Computed values

GGA-PBEsol run on OH-terminated amorphous SiO2 (4.1 OH nm⁻²), band of the O-H stretch of hydrogen-bonded OH bonded to Si (the higher in wavenumber of 2 such; one mode per cell) at the reacting site before the step O-H* + O-Hf(OH)3* → (O)2Hf(OH)2* + H2O (earlier: HfCl4 binds at O-H and loses Cl as HCl, then H2O replaces the grafted group's Cl with OH, releasing HCl (three times)), lateral cell size 1.5 nm² (remark: not checked against measurements; one small patch, and a learned potential made the glass) finished: IR intensity per cell with the field normal to the surface = 42 km/mol